- In2Ga2BAs5 in I-4m2, ε_[110] = +3%, uniaxial: DFT (r2SCAN) (remark: without LO-TO splitting) highest zone-center phonon 533 cm⁻¹
- Ba3Sn2O7 in Cmmm, (001) plane strained biaxially by +1%: DFT (PBEsol) (remark: without LO-TO splitting) highest zone-center phonon 684 cm⁻¹
- Au2HPS4 in P1: DFT (PBEsol) (remark: without LO-TO splitting) highest zone-center phonon 2452 cm⁻¹
- Sc2S3 in Immm, fixed Sc2Se3 cell: DFT (PBEsol) (remark: without LO-TO splitting) highest zone-center phonon 300 cm⁻¹